formula	system	functional	remark	result
thermal ALD of TiSi2 on Si-terminated C54-TiSi2(111) from TiCl4, then SiH4	doses: 10 Pa for 2 s then 100 Pa for 10 s, with 5 s purges	a mean-field microkinetic model on optB88-vdW//rev-vdW-DF2 (worse than guessing on published processes)	this model missed its lab check; some by-products' volatility is assumed; saturation is unsure, as dense layers rebuild the surface; no growth of TiSi2; that may be false, as this functional puts deposition too far uphill	net Si growth per cycle (200 °C) 0.00 atoms/nm²; net Ti growth per cycle (200 °C) 0.00 atoms/nm²
thermal ALD of TiSi on Si-terminated TiSi(210) (axes b < c < a) from TiI4, then SiH2Cl2	doses: 10 Pa for 2 s then 100 Pa for 10 s, with 5 s purges	a mean-field microkinetic model on RPBE//rev-vdW-DF2 (worse than guessing on published processes)	this model missed its lab check; some by-products' volatility is assumed; no growth of TiSi; that may be false, as this functional puts deposition too far uphill; the amount may depend on the film's assumed reach	net Si growth per cycle (400 °C) 0.00 atoms/nm²; net Ti growth per cycle (400 °C) 0.00 atoms/nm²
thermal atomic layer deposition of ZrSi$_2$ on Si-terminated ZrSi$_2$(021) (cell setting c < a < b) using ZrCl$_4$ followed by Si$_2$Cl$_6$ and then H$_2$	doses: 10 Pa for 2 s then 100 Pa for 10 s then 100 Pa for 10 s, with 5 s purges	a mean-field microkinetic model on rev-vdW-DF2 (worse than guessing on published processes)	this model missed its lab check; no growth of ZrSi2; that may be false, as this functional puts deposition too far uphill	net Si growth per cycle (300 °C) 0.00 atoms/nm²; net Zr growth per cycle (300 °C) 0.00 atoms/nm²; net Si growth per cycle (400 °C) 0.13 atoms/nm²; net Zr growth per cycle (400 °C) 0.065 atoms/nm²